Computed values

Q: What does PBEsol ΔSCF on r²SCAN geometries give for the (H_{i} + C_{O}) complex in monoclinic HfO4Zr [Pc] (polar orthorhombic phase, Hf and Zr in alternate (001) planes, charge +1, on the O site with 2 Zr at 2.04 to 2.16 Å and 1 Hf at 2.13 Å, atom: Zr with 6 O at 2.03 to 2.27 Å and 1 C at 2.12 Å, 2.1 Å from the defect) (remark: such values missed their lab check, which had only other elements)?
A: The Zr 3d core-level binding energy shift from the defect-free crystal is -0.74 eV.